crystal	case	functional	remark	result
atomic F on the Si-terminated PtSi(011) surface	axes b < a < c, the most weakly bound atom of an adsorbed layer of 10.1 F atoms/nm² (8 per cell), with the others left on the surface, most stable site	rev-vdW-DF2	the layer reconstructs the surface, and other reconstructions may be lower; metastable, as a structure with a displaced host atom lies lower	F height above the topmost atoms of the clean surface 1.43 Å; distance between F and the closest Si atom 1.61 Å; shortest distance from this fluorine atom to another fluorine atom of the layer 2.91 Å; net Bader charge of F -0.81 e
the transition state for diffusion of F into the Al-terminated Al3Ti(110) surface	1.4 F atoms/nm², between its most stable site up to 2.15 Å deep and that 2.15 to 5 Å deep	rev-vdW-DF2	-	F height above the topmost atoms of the clean surface -2.40 Å; distance between F and the closest Al atom 1.99 Å; distance between F and the closest Ti atom 2.05 Å; net Bader charge of F -1.05 e
subsurface interstitial F under the stepped Ir(211) surface	1.4 F atoms/nm², most stable site up to 2.15 Å deep	rev-vdW-DF2	a host atom moved far off its site; metastable, as a structure with a displaced host atom lies lower	F height above the topmost atoms of the clean surface -1.97 Å; distance between F and the closest Ir atom 2.06 Å; net Bader charge of F -0.61 e
F/Rh(211) (stepped surface)	1.4 F atoms/nm², most stable site	rev-vdW-DF2	-	F height above the topmost atoms of the clean surface 1.60 Å; distance between F and the closest Rh atom 2.10 Å; net Bader charge of F -0.60 e